First-principles data

We ran DFT-PBEsol on Pd substituting for Ta in TaCo2Al (Fm-3m) (1 in 8) and found that its substitution energy is 0.9 eV.
We ran DFT-PBEsol on Sr2Pb4Te3Se3 (C2/m) and found that its hole mass (harmonic mean over directions) is 0.212 m_e and its energy of mixing from SrPb2Te3 and SrPb2Se3 in the P-3m1 structure is 20.90 meV/atom.
When a neutral H interstitial in SnSb3 (Pmm2) (32-atom cell, Sn-rich) is calculated with r²SCAN+SOC (remark: doubtful: it includes the strain energy of another functional's geometry), the formation energy is 0.8 eV.
We ran DFT-PBEsol on BaSrIr2Rh4In8 (P2/m) and found that its formation energy is -0.3 eV/atom.
When a neutral Zn-site vacancy (site 1 of 2) in HfTiIr4Zn2 (P4/mmm) (simulation box of 32 atoms) is calculated with r²SCAN+SOC, the density of states within about 0.4 eV of the Fermi level is 0.238 states/eV per atom.
We ran hybrid DFT (HSE06) on a neutral W-on-Se antisite (site 5 of 8) in Ta2WMoSe8 (P1) (24-atom cell) and found that its density of states within about 0.4 eV of the Fermi level is 0.212 states/eV per atom.
We ran vdW-DF2 on a (0 1 0) slab of BaAgCrTe3 (P21/m) (d_slab = 8.5 Å) and found that its magnetic moment is 0.5 μB/atom.
When SrAl12 (C2/m) is calculated with BEEF-vdW, the density of states within about 0.4 eV of the Fermi level is 0.422 states/eV per atom.
When NbWPtAl3 (R3m) is calculated with hybrid DFT (HSE06), the bulk modulus is 199 GPa.
We ran hybrid DFT (HSE06) on Ca3Ag2F8 (P2/m) and found that its lattice constant a is 6.853 Å, its lattice constant b is 3.660 Å, its lattice constant c is 9.685 Å, its density is 3.337 g/cm³, its mean distance to the nearest neighbour is 2.272 Å and its β of the conventional cell is 88.74 °.
We ran DFT-PBEsol on Ta substituting for Sc in Sc2ZrCo3 (P4/mmm) (1 in 8) (remark: doubtful) and found that its net spin moment of the cell is 4.769 μB.
When the (010) surface of Hg3Zn2Se2Te3 (Cm) (4.3 Å film) is calculated with DFT (r2SCAN), the ionization potential is 5.5 eV.